Simulation summary

When a (100) slab of CoPt₂Cu₄ (No. 71) (4.0 Å thin film) is calculated with MACE-MPA-0 (machine-learned potential), the E_surf is 1.71 J/m^2.

We ran PBEsol+D3(BJ) on a (110) slab of AuSnSb₂ (No. 122) (9.0 Å thin film) (remark: doubtful: it includes the strain energy of another functional's geometry) and found that its E_surf is 0.68 J/m^2.

When the (001) surface of cotunnite-type MnF2 (Pnma) (3.4 Å film) is calculated with HSE06 (remark: not the ground state), the E_surf is 0.05 J/m^2.

When a (010) slab of Na₂ZnPH (No. 11) (9.9 Å thin film) is calculated with PBEsol, the E_surf is 0.56 J/m^2.

We ran SCAN+rVV10 on a (112̄0) slab of InGaAl₃Sb₅ (No. 160) (4.4 Å thin film) (remark: doubtful: it includes the strain energy of another functional's geometry) and found that its E_surf is 0.56 J/m^2.

We ran HSE06 on a (110) slab of HfTaC₂ (No. 129) (4.5 Å thin film) (remark: doubtful: it includes the strain energy of another functional's geometry) and found that its E_surf is 1.95 J/m^2.

When a (100) slab of SrMgAu₅ (No. 119) (3.6 Å thin film) is calculated with r²SCAN+SOC (remark: doubtful: it includes the strain energy of another functional's geometry), the E_surf is 1.08 J/m^2.

We ran LDA on a (110) slab of Heusler ScPd₂Pb (4.7 Å thin film) (remark: doubtful: it includes the strain energy of another functional's geometry) and found that its E_surf is 1.16 J/m^2.